{"compound": "PdFeTe4", "space_group": "P2/m", "method": "HSE", "net magnetic moment μ [μB/atom]": 0.19}